{"compound": "pristine W(110)", "system": "bis(cyclopentadienyl)dihydridomolybdenum adsorbed on a full inhibitor layer of aniline (bound by aniline → C6H6N* + ½ H2; 2.7 per nm²), less one molecule per cell,, supercell area of 1.48 nm²", "method": "transition-state theory on optB88-vdW//r2SCAN+rVV10", "remark": "not checked against measurements; with estimated vibrations", "Arrhenius desorption activation energy of the intact molecule at 250 °C [eV]": 1.74, "log10 of the rate constant for non-dissociative desorption in s⁻¹ at 150 °C": -2.8, "log10 of the rate constant for non-dissociative desorption in s⁻¹ at 250 °C": 1.2, "log10 of the rate constant for non-dissociative desorption in s⁻¹ at 350 °C": 3.8}
{"compound": "amorphous SiO2 at 4.1 OH·nm⁻² bearing the O-Co(C5H5)* species left when Cp2Co reacts with O-H* and gives off C5H6", "system": "reaction Co(C5H5)* + H2 → CoH(C5H5)* + H* (with that H on an atom that held the fragment), 10 Pa gas pressure, 1.45 nm² cell", "method": "transition-state theory on optB88-vdW//r2SCAN+rVV10", "remark": "not checked against measurements; a spin crossing wasn't calculated; an unconfirmed saddle; one patch of a glass that a learned potential made; the precursor's own reaction is doubtful; the product can fall back, so it assumes a further step that takes 1 s; the slab has a lower form; with estimated vibrations", "log10 of net reaction events per site per second at 150 °C, disregarding competing reactions": -13.9, "log10 of net reaction events per site per second at 250 °C, disregarding competing reactions": -13.6, "log10 of net reaction events per site per second at 350 °C, disregarding competing reactions": -13.5, "log10 of net reaction events per site per second at 450 °C, disregarding competing reactions": -13.4}